With TPSS, we obtain for FeSi (space group Fm-3m, no. 225) (remark: not the ground state) a magnetic moment of 0.79 μB per atom. In experiments on FeSi (phase not stated), the saturation moment per atom is 0.1 μB (5 K, disordered alloy, per Fe atom, magnetisation measurements).